Simulation summary

Calculations on a pair made of a phosphorus-on-nitrogen substitution and the nitrogen self-interstitial in wurtzite GaN (net charge -1 e) with DFT (r2SCAN) yield a net Bader charge of one nitrogen atom located 3.0 Å from the centre of the defect of -1.61 e, an average Bader charge of 2 N atoms 3.1 Å from the defect center of -1.60 e, an average Bader charge of 3 N atoms 3.2 Å from the defect center of -1.60 e, a net Bader charge of one gallium atom located 3.4 Å from the centre of the defect of 1.64 e, a net Bader charge of one nitrogen atom located 3.6 Å from the centre of the defect of -1.60 e and a net Bader charge of one nitrogen atom located 3.7 Å from the centre of the defect of -1.60 e.
With DFT (r2SCAN), we obtain for Bi on Si's site in beta-Si3N4 in P63/m (charge -1, atom: N with 2 Si at 1.70 Å and 1 Bi at 2.18 Å, 1.9 Å from the defect) a net Bader charge on N in the ground state of -2.06 e and a defect-induced change in the Bader charge on nitrogen of 0.25 e.
Calculations on an N atom (in C8H18MoN2; bonded to C and Mo; one of 2 alike) of the adsorbed product of the step O-H* + O-Mo(NtBu)2(NMe2)* → (O)2Mo(NtBu)2* + HNMe2 (earlier: Mo(NtBu)2(NMe2)2 binds at O-H and loses NMe2 as HNMe2) on a-SiO2 with OH coverage of 4.1 nm⁻² (adsorption density 0.69 nm⁻²) with r2SCAN on r2SCAN+rVV10 geometries (remark: one small patch, and a learned potential made the glass; the surface is metastable, as it has a lower form; the product may have lower forms) yield a N Bader charge (ground state) of -1.05 e, a Bader atomic charge q(N) in the core-hole final state, hole charge counted of -1.00 e, a ΔN_Bader of the adsorbate (core-hole state minus ground state, overestimates charge transfer) of 0.25 and a range (max − min) of N 1s shifts over like atoms in the initial-state approximation of 0.19 eV.